low quartz (silica), Au_{i} center, in its lowest form at each charge by hybrid DFT (HSE06) (remark: a doubtful state; not checked against measurements) -> lowest principal elastic dipole moment at charge -1 and EF = Ev (positive sign: defect expands the lattice) 0.4 eV, second-largest principal value of the elastic dipole tensor Pij at q = -1 with the Fermi level at the valence band edge (positive sign for expansion) 11.1 eV, elastic dipole tensor, max. principal value (q = -1, EF at VBM, > 0 for expansion) 17.2 eV